Calculated properties

## SiCl2I on the Mo/Si-terminated (110) surface of tetragonal MoSi2
RPBE//rev-vdW-DF2 results
remark: the same calculation in rev-vdW-DF2 missed its lab check
formation energy referenced to gas-phase HCl, SiH4, HI and H2: -2.97 eV

## interstitial F in amorphous In-Zn oxide (In:Zn = 1:5), at a site where it rests at charge -1 as a fluoride ion, with F bonded to Zn at 2.10 Å, In at 2.21 Å, In at 2.28 Å, Fermi level at the conduction band minimum, against ½F2
HSE06 results
remark: a learned potential made the glass; not checked against measurements; one site in one model
formation energy at charge -1: -3.25 eV

## IrO(hexafluoroacetylacetonate) adsorbed on Ir(211), hfac: hexafluoroacetylacetonate
optB88-vdW//rev-vdW-DF2 results
remark: the same calculation in rev-vdW-DF2 missed its lab check
formation energy referenced to solid Ir and gas-phase H2O, CH4, HF and H2: 8.24 eV

## Ta(C2H5)F4 adsorbed on the (110) facet of Al3Ta with Al as the terminating layer
RPBE//rev-vdW-DF2 results
remark: the same calculation in rev-vdW-DF2 missed its lab check; some starts fell apart, so it may be short-lived
ΔEf [Ta(s), CH4(g), HF(g), H2(g) reference]: -3.10 eV

## CH2CHCH adsorbed on Al/Rh-terminated RhAl(110)
optB88-vdW//rev-vdW-DF2 results
remark: the same calculation in rev-vdW-DF2 missed its lab check
ΔE_form (ref. CH4(g) and H2(g)): 3.27 eV

## CH2CCH adsorbed on Mo(321)
r2SCAN+rVV10//rev-vdW-DF2 results
remark: the same calculation in rev-vdW-DF2 missed its lab check
ΔE_form (ref. CH4(g) and H2(g)): 1.89 eV

## V_O in a-InGaZnO4 (cooling rate 270 K/ps), mean over 3 sites with 2 In + 1 Ga + 1 Zn around the O site, Fermi level at the conduction band minimum, against ½O2
HSE06 results
remark: a learned potential made the glass; not checked against measurements; some of its traps are shallow in r2SCAN, and may ionise in a larger cell
formation energy at charge 0: 3.49 eV

## B adatom on Ni/Si-terminated NiSi(111)
rev-vdW-DF2 results
remark: this method missed its lab check
ΔE_form (ref. BH3(g) and H2(g)): -0.94 eV